Calculated properties

Ca2Mg2Au4AlGa [C222] was studied in r2SCAN+D3(BJ), where its formation energy from the elements equals -0.65 eV per atom.
Within rev-vdW-DF2, CdAl2Se4 (cadmium aluminum selenide) [P-42m] (remark: doubtful: it includes the strain energy of another functional's geometry) is found to have a formation energy from the elements of -0.79 eV per atom.
CuGa4AlTe8 [P-42m] was studied in LDA, where its formation energy from the elements equals -0.29 eV per atom.
Within HSE06, Y4Sc2C3 [C2/m] is found to have a formation energy from the elements of -0.46 eV per atom.
YPd6Sb [P4/mmm] was studied in r2SCAN+SOC, where its formation energy from the elements equals -0.61 eV per atom.
Within r²SCAN, LaRh2Li4 [I4/mmm] is found to have a formation energy from the elements of -0.07 eV per atom.
Within BEEF-vdW, LaInGe [P3m1] is found to have a formation energy from the elements of -0.57 eV per atom.
Within r²SCAN, Tl2In2BrCl5 [P1] is found to have a formation energy from the elements of -1.20 eV per atom.